Compound  Space group  System  Theory  Remark  Result
HfSiO4  Cmmm, No. 65  Cl-on-O substitution (ClO) (next to 2 Si), doped with 6.25% chlorine  PBE  doubtful  avg. dopant–NN distance (2 neighbors) 2.402 angstrom
Cu3Ba2YO7  Pmmm, No. 47  Cl-on-O substitution (ClO) (site 3 of 4), doped with 14.3% chlorine  r²SCAN  -  avg. dopant–NN distance (2 neighbors) 2.375 angstrom; change in average atomic volume 17.80 %
S  P3_121, No. 152  substitutional Sb (SbS), 1 out of 27  PBE  -  avg. dopant–NN distance (2 neighbors) 2.466 angstrom; change in average atomic volume 3.068 %
Cu3AgO2  R-3m, No. 166  Li-on-Ag substitution (LiAg), 1 out of 4  PBE  -  avg. dopant–NN distance (2 neighbors) 1.825 angstrom; change in average atomic volume -2.865 %
cinnabar HgTe  -  In-on-Hg substitution (InHg), 1 out of 12  PBE  doubtful  avg. dopant–NN distance (2 neighbors) 2.883 angstrom